rhombohedral GaCuPdLa (#160) / DFT-HSE06 / calculated electronic band gap 0.00 eV
orthorhombic CuIrMg2N2 (#47) / DFT-PBEsol (remark: without LO-TO splitting) / highest-frequency Γ mode without LO–TO splitting 1059 1/cm
Cd2Hg3SSe4 (R3m) / DFT-r2SCAN / E_f -0.46 eV/atom
triclinic InAsS3Se (#1) / DFT (LDA) / average volume per atom 24.4 A^3/atom